Computed values

Zn$_2$SSe (Cm) | PET-OMat-S (machine-learned potential) | Hill shear modulus 30.38 GPa | VRH-averaged elastic modulus E 78.28 GPa